First-principles data

crystal  system  method  remark  Ti 2p3/2 relative binding energy (substrate line set to zero) [eV]
clean C54-TiSi2(001) slab  surface Ti atom (bonded to H and 7 Si, and to Si of the adsorbate; 0.1 Å above the adsorbate-free surface's top heavy atom) beside intact adsorbed SiH3Cl, areal coverage of 0.64 per square nanometer  RPBE ΔSCF on r2SCAN+rVV10 geometries  its lab check passed, but had no case like this; the thin slab distorts; the surface is metastable, as it has a lower form; at best metastable, as a reacted form is lower  0.49
(001)-oriented anatase TiO2 after surface hydroxylation (4.7 × 10¹⁴ terminal OH groups/cm²)  Ti atom (in Cl2HOTi; bonded to O and 2 Cl, and to 2 O of the surface) of the adsorbed product of the step O-TiCl3* + H2O → O-TiCl2(OH)* + HCl (earlier: TiCl4 binds at O-H and loses Cl as HCl), areal coverage of 0.78 per square nanometer  PBEsol ΔSCF on r2SCAN+rVV10 geometries  its lab check passed, but had no case like this; the real surface's full reconstruction is left out; the product may have lower forms; less sure for a transition metal in a compound  -0.12